Computed values

## SrRh2 [Fd-3m]
r²SCAN results
shear modulus: 41.1 GPa
Young's modulus: 110 GPa
Poisson ratio: 0.34
density: 8.56 g/cm³
hydrostatic bulk modulus: 118 GPa
universal anisotropy index: 0.03
observed: density = 8.605 g/cm³ (Cu2Mg type (C15))

## trigonal Rb₃Ag₂CrF₉ [P3̄m1]
r2SCAN+U results
formation energy: -2.5 eV/atom

## K3GdCl6 [P21/c]
HSE results
theoretical band gap: 6.6 eV

## monoclinic TlAgV₂O₆ [C2/c]
r2SCAN shifted to the HSE06 gap results
refractive index at long wavelengths: 2.16
electronic permittivity: 4.67
refractive index at 589 nm: 2.26
birefringence at long wavelengths: 0.226
birefringence at 589 nm: 0.279
Abbe number: 15

## tetragonal ZrTa₄Mn₅ [P4/mmm]
r²SCAN results
permittivity at 633 nm (ε1): 18
permittivity at 633 nm (ε2): 35

## tetragonal titanium(IV) sulfide [I4/m]
r²SCAN results
electrons per atom (filled shells, Ti 3d): 2.6
electrons per atom (filled shells, S 3p): 4.6
band centre from the valence band top (filled shells, S 3p): -2.71 eV

## tetragonal GdCoSi₃ [I4mm]
r²SCAN results
permittivity at 633 nm (ε1): 0.78
permittivity at 633 nm (ε2): 24

## monoclinic La₃O₂Se₂ [C2/m]
r²SCAN results
theoretical band gap: 0.0 eV

## NASICON-type KSn₂(PO₄)₃
r²SCAN results
electron density of states mass: 0.54 m_e
effective density of conduction states at 300 K: 9.9e+18 per cm³
distance to the next conduction band: 0.71 eV
hole mass: 20 m_e
hole density of states mass: 20 m_e
effective density of valence states at 300 K: 2.2e+21 per cm³

## monoclinic Ba₅SrAg₃ [C2/m]
r²SCAN results
volume: 46 Å³/atom

## monoclinic RbNaZrO₃ [C2/c]
r²SCAN results
quadrupole coupling size (Na): 0.850 MHz
highest NQR line (Na): 0.462 MHz
field gradient Vzz (Zr): -5.18 ×10²¹ V/m²
field gradient's asymmetry (Zr): 0.93
quadrupole coupling size (Zr): 22.1 MHz
highest NQR line (Zr): 5.91 MHz

## monoclinic C₂H₈CoMoN₂O₄ [P2₁/c]
r2SCAN+rVV10 results
electron density of states mass: 14 m_e
effective density of conduction states at 300 K: 1.3e+21 per cm³
distance to the next conduction band of its spin: 0.00 eV
distance to the conduction bottom of the other spin: 0.70 eV
hole mass: 15 m_e
hole mass within layers: 10 m_e

## monoclinic Na₃Ca₂RhO₆ [C2/m]
r²SCAN results
theoretical least direct gap: 0.39 eV

## La2NTeF [I-4m2]
r²SCAN results
formation energy: -2.6 eV/atom

## monoclinic Ag₂HfAs₂O₆ [C2/m]
r²SCAN results
elastic constant (C44): 35.6 GPa
elastic constant (C55): 13.1 GPa
elastic constant (C66): 21.9 GPa
elastic constant (C15): 6.4 GPa
elastic constant (C25): 7.1 GPa
elastic constant (C35): 25.1 GPa

## tetragonal Y₃Ru₂Pt [P4/mmm]
r²SCAN results
nearest neighbours (Y–Ru): 2.92 Å
nearest neighbours (Y–Pt): 2.99 Å